Simulation summary

alpha-quartz SiO2 (P3221), N on O's site next to interstitial Cu, charge +2, spin 1, about C1 symmetry, nucleus: O with 2 Si at 1.59 to 1.63 Å, 2.61 Å from the atom with the most spin; DD-PBE0 on HSE06 geometries; isotropic ¹⁷O hyperfine constant A_iso: -7.45 MHz; ¹⁷O dipolar hyperfine coupling T (A∥ = a_iso + 2T): -3.18 MHz; ¹⁷O C_Q: -5.16 MHz; atomic spin population (Voronoi partitioning): 0.033 electrons
monoclinic hafnium oxide (P21/c), complex of a substitutional F impurity at the O site and a vacancy on the O sublattice, charge -2, spin 1/2, on the O site with 4 Hf at a mean 2.20 Å and the O site with 3 Hf at a mean 2.08 Å, about C1 symmetry, nucleus: O with 4 Hf at 2.10 to 2.26 Å, 2.2 Å from the atom with the most spin; HSE06 hybrid DFT; isotropic ¹⁷O hyperfine constant A_iso: -3.20 MHz; ¹⁷O dipolar hyperfine coupling T (A∥ = a_iso + 2T): -2.59 MHz; ¹⁷O C_Q: -0.95 MHz; η_EFG: 0.24; atomic spin population (Voronoi partitioning): 0.046 electrons; site-projected net spin of p character (PAW sphere): 0.009 electrons
alpha-alumina, Al self-interstitial, charge -2, spin 1/2, about C3 symmetry, nucleus: O with 4 Al at 1.82 to 2.00 Å, 3.67 Å from the atom with the most spin, mean of 3 alike; DD-PBE0 on HSE06 geometries (remark: the state is in doubt); isotropic ¹⁷O hyperfine constant A_iso: -1.65 MHz; ¹⁷O dipolar hyperfine coupling T (A∥ = a_iso + 2T): -0.28 MHz; ¹⁷O C_Q: 2.22 MHz; atomic spin population (Voronoi partitioning): 0.002 electrons